Simulation summary

Cl-doped Σ13 (510)[001] symmetric tilt grain boundary in bcc Mo, areal solute density 1/0.76 nm⁻²
functional: r2SCAN meta-GGA
remark: this method missed its lab check
solute segregation energy to the lowest-energy site from a substitutional site in bulk Mo (negative if bound): -2.56 eV

Al atom at the Mo/Ta coincidence interface with Mo(110) ∥ bcc Ta(110), one solute atom per 0.63 nm², with Ta strained 1.1% and 1.1% to fit a 9:8 surface-cell match at 19.5° rotation
functional: DFT (PBEsol)
remark: not checked against measurements; an idealized interface, with no sites tried inside the Ta; an atom of the conductor has entered the other material
solute segregation energy to the lowest-energy site from a substitutional site in bulk Mo (negative if bound): 0.14 eV

Al segregant at the N-terminated Mo(110)/TiN(111) coincidence interface, solute replacing the most open Mo atom, one per 0.98 nm², 14:13 surface-cell coincidence, 0.8° rotation, strain on TiN 0.2% and -2.7%
functional: r2SCAN meta-GGA
remark: not checked against measurements; an idealized interface, with no sites tried inside the TiN
segregation energy from substitutional solution in bulk molybdenum (negative when the solute is bound): -0.06 eV